DFT results

monoclinic HfO2(-111) hydroxylated to 2.3 bridged and 2.3 terminal OH groups/nm², Cl atom (bonded to Si, and to Hf of the surface; Cl-Si 2.14 Å, Cl-surface Hf 2.99 Å) of intact adsorbed Si(nPr)Cl3, coverage 0.76 per nm² | HSE06 ΔSCF on r2SCAN+rVV10 geometries (remark: its lab check passed, but had no case like this; at best metastable, as a reacted form is lower) | Cl 2p3/2 XPS binding energy referred to the vacuum level of the surface before adsorption and calibrated to a single measured peak 204.93 eV
PdSi (palladium monosilicide) (space group No. 62), Pd antisite on the Si site (Pd_Si) | r2SCAN + dilute-defect thermodynamics with r2SCAN vibrations (remark: not checked against measurements) | log10 of the equilibrium defect site fraction (per lattice site) at 400 °C, on-stoichiometry -11.9 | log₁₀ of the thermal-equilibrium defect concentration per lattice site at 400 °C for an 0.2 at.% Pd excess -3.8 | log₁₀ of the thermal-equilibrium defect concentration per lattice site at 400 °C for an 0.2 at.% Si excess -18.7
P21/c ZrO2 co-doped with 6.25% Ga and 6.25% Sc on the cation sublattice, charge-compensated by vacancies on 3.12% of O sites, stress-free, one quasi-random Zr28Ga2Sc2O62 cell | r2SCAN+rVV10 (remark: not checked against measurements) | mean optical dielectric constant 4.76
ScAl (space group No. 221), V_Sc–Cl complex, Cl next to 1 Al and 4 Sc, one Al atom moved from its own site to a site of Sc, including the vacancy's formation, Cl taken from Cl2 gas, removed Sc referred to the pure element | r2SCAN (remark: not checked against measurements) | heat of solution without zero-point correction 1.02 eV | ZPE-corrected solution energy 1.05 eV
amorphous InGaZnO_x (In/Ga/Zn molar ratio 5/1/6), Zn atom (bonded to 4 O at 1.92 to 2.01 Å), defect-free, quenched sample 1 | HSE06 on r2SCAN geometries (remark: such values missed their lab check; a learned potential made the glass) | nuclear quadrupole coupling constant C_Q of ⁶⁷Zn 17.0 MHz
amorphous InGaZnO_x (In/Ga/Zn molar ratio 2/1/1), H atom (of a hydroxyl; nearest O at 0.969 and 2.46 Å; its O has Zn at 1.99 Å (which has 4 O), In at 2.23 Å (6 O), In at 2.35 Å (7 O)) at interstitial H (charge -1; as a hydroxyl; nearest metals Zn at 2.3 Å, In at 2.6 Å, In at 2.7 Å, In at 3.0 Å and In at 3.0 Å) | HSE06 on r2SCAN geometries (remark: such values missed their lab check, which had only other elements; a learned potential made the glass; it may ionize in a larger cell; metals trap two of the electrons, and in HSE06 such forms are almost never as stable as charge +1) | ²H quadrupolar coupling constant (C_Q) 0.294 MHz | electric field gradient asymmetry parameter 0.04
a shorted capacitor of wurtzite GaN (0001) between Si-ended NiSi2(111) electrodes, 8 cation planes thick, fluorite-type NiSi2 strained to fit the film, abrupt single-domain model | PBEsol on r2SCAN+rVV10 geometries (remark: the same calculation in HSE06 missed its lab check; carriers spilled into the film in r2SCAN+rVV10, so barriers and fields reflect a pinned band edge, not the interface; in GaN, electron barriers came out too high and hole barriers too low) | n-type Schottky barrier with polarisation pointing away from the interface -0.34 eV | n-type Schottky barrier with polarisation pointing towards the interface 0.64 eV | Schottky barrier for holes ΦBp (P away from the contact) 2.23 eV | hole SBH at the interface on the head side of the polarization vector 1.26 eV
gaseous AlCl2(AsH3), name: (arsine)dichloroaluminium | B2GP-PLYP-D3(BJ)//ωB97X-D3(BJ) (remark: not checked against measurements) | vertical ionisation energy (VIE) 7.43 eV | AIE 6.27 eV | VEA 1.09 eV | adiabatic electron affinity (optimised anion fragmented but still loosely held together) 1.95 eV | VDE (anion optimizes to a loose complex of fragments) 2.80 eV
clean Co(0001) surface, surface Co atom (bonded to 9 Co, and to S of the adsorbate; level with the adsorbate-free surface's top heavy atom) beside reacted thiophene (rearranged), coverage 1.19 per nm² | r2SCAN+rVV10 (remark: other products may be lower) | shortest Co–Co bond length 2.40 Å | largest bond length d(Co–Co) 2.57 Å | Co(surface)-S(adsorbate) bond distance 2.18 Å
InGaZnO4 (space group P2/m), Sn on In's site next to a vacancy of Zn, Ga and Zn ordered in rows, charge 0, spin 1/2, on the In site with 6 O at a mean 2.19 Å, about C1 symmetry, nucleus: Ga with 5 O at 1.86 to 2.17 Å, 1.89 Å from the atom with the most spin | HSE06 (remark: this charge is never the stable one) | nuclear quadrupole coupling constant (NQCC) of gallium-69 -14.5 MHz | asymmetry parameter η 0.17 | local spin population from Voronoi analysis -0.009 electrons | net s-electron spin within the atom's projector augmented-wave sphere -0.006 electrons | integrated p spin density inside the atomic PAW sphere -0.010 electrons | d-projected spin magnetization within the atom's PAW sphere 0.003 electrons
neutral Ga atom interacting with a neutral Te atom in vacuum, lowest electronic state found, relative to the separate atoms | scalar-relativistic r2SCAN (remark: not checked against measurements) | pair interaction energy at an interatomic distance of 0.3 Å 9725.5 eV | pair interaction energy at an interatomic distance of 0.35 Å 6551.6 eV | pair interaction energy at an interatomic distance of 0.45 Å 3266.4 eV | pair interaction energy at an interatomic distance of 0.5 Å 2334.5 eV | pair interaction energy at an interatomic distance of 0.6 Å 1290.8 eV | pair interaction energy at an interatomic distance of 0.7 Å 768.4 eV
ZnF2* on Ru(0001) | detailed balance with unit sticking on RPBE//rev-vdW-DF2 (remark: the same calculation in rev-vdW-DF2 missed its lab check on binding energies) | log10(k_des/s⁻¹) at 200 °C 6.1 | log10(k_des/s⁻¹) at 300 °C 7.7 | log10(k_des/s⁻¹) at 400 °C 8.8
(10-10) 180° domain wall decorated with a nitrogen vacancy in wurtzite AlN, the zigzag inversion boundary IDB*, charge +3, one defect per 93 Å² of wall | HSE06 on r2SCAN+rVV10 geometries (remark: not checked against measurements; uncorrected for its images' field, which can attract the wall) | Eb to the domain wall (positive if attractive) 0.535 eV | absolute difference in defect energy between the two domains 0.000 eV
reaction TaCp(CO)2* → TaCp(CO)* + CO* on Al-terminated Al3Ta(110) | harmonic transition-state theory on optB88-vdW//rev-vdW-DF2 (remark: the same calculation in rev-vdW-DF2 missed its lab check on barriers) | 200 °C forward rate constant, log10(k/s⁻¹) 6.7 | 300 °C forward rate constant, log10(k/s⁻¹) 7.8 | 400 °C forward rate constant, log10(k/s⁻¹) 8.5 | log10(k_rev/s⁻¹) at 300 °C, per site at unit coverages 9.3
BN (boron nitride) (space group No. 216), interstitial As atom (As_i) | r2SCAN with HSE06 band edges (remark: a lower state may be missing; not converged with the cell's size; the host's gap may be too narrow; the guest may have taken a host atom's site) | (+1/0) charge transition level above the VBM 3.00 eV | (+1/0) charge transition level below the CBM 2.79 eV | (0/-1) charge transition level above the VBM 3.31 eV | (0/-1) charge transition level below the CBM 2.48 eV
reaction of HF with SiH2(OH)–GeH3 (model compound for SiGe) that cleaves the Si–Ge linkage in aqueous solution, 3 further explicit waters, etchant at 1 mol/L, associative path | LC-ωPBE-D3(BJ)/SMD//B3LYP-D4 (remark: this method missed its lab check; the change with temperature is unreliable; ωB97M-V's barriers for Ge and SiGe are far above those from measured etch rates) | lg(k/s⁻¹) per bond from Eyring theory at 80 °C and c(etchant) = 1 mol/L -0.5
gaseous C6H5Br⁺, doublet, cation of: bromobenzene | ωB97X-D3(BJ) | lowest Hirshfeld spin population among the CH groups 0.01 | highest Hirshfeld spin population among the CH groups 0.29
tellurium-I, interstitial Al atom (Al_i) | DD-RSH-CAM | distance between Al and its nearest neighbor Te in the +3 charge state 2.61 Å | distance between Al and its nearest neighbor Te in the +1 charge state 2.60 Å | distance between Al and its nearest neighbor Te in the 0 charge state 2.59 Å
electron-induced ion-pair dissociation of gaseous Rh(C2H4)(CO) into CO⁺ and Rh(C2H4)⁻ | B2GP-PLYP-D3(BJ)//ωB97X-D3(BJ) (remark: not checked against measurements) | thermochemical threshold at 0 K 15.60 eV
neutral Be atom interacting with a neutral Ni atom in vacuum, lowest electronic state found, head-on collision, by centre-of-mass energy | scalar-relativistic CCSD(T) (remark: not checked against measurements) | r_min at 1000 eV 0.2915 Å | r_min at 3000 eV 0.177 Å
an O vacancy in amorphous In-Ga oxide (In:Ga = 1:2), 180-atom sample no. 3 | HSE06 + transition-state theory with r2SCAN prefactors (remark: a learned potential made the glass; not checked against measurements) | log10 of the defect diffusivity in cm²/s, charge +2, 100 °C -14.7 | log10 of the defect diffusivity in cm²/s, charge +2, 200 °C -11.7 | log10 of the defect diffusivity in cm²/s, charge +2, 300 °C -9.9 | log10 of the defect diffusivity in cm²/s, charge +2, 400 °C -8.7
180° DW parallel to (10-10) in R3c LiNbO3, the X wall, at +1% biaxial strain across the polar axis | r2SCAN+rVV10 (remark: not checked against measurements) | computed band gap (of a single domain, on the supercell's k-mesh) 4.01 eV | computed band gap (with the walls, on the supercell's k-mesh) 3.15 eV | valence-band offset relative to a single domain 0.20 eV | conduction band minimum relative to that of a single domain -0.66 eV
(-201)-oriented freestanding β-Ga2O3 (C2/m) film 6 cation layers thick, indexed on a 12.2 × 3.0 × 5.8 Å cell, 2×1 cell, with 4 H2O taken up on each face per 45 Å² cell | r2SCAN+rVV10 (remark: not checked against measurements; some molecules are loosely bound and turn easily; sensitive to the arrangement of H; the k-mesh can miss a band edge) | ionization energy averaged over both surfaces 7.13 eV | average electron affinity (EA) of the top and bottom surfaces 3.81 eV | computed band gap (counting any surface states) 3.32 eV
gaseous RuHF, name: fluorohydridoruthenium | ωB97M-V//ωB97X-D3(BJ) (remark: a ground state's spin is unsure) | Eel(S = 1) − Eel(S = 2) 0.13 eV